HfMoN2O2 [C2/m], (110)-oriented surface, film 11.2 angstroms in thickness / PBEsol / electron affinity (EA): 4.54 eV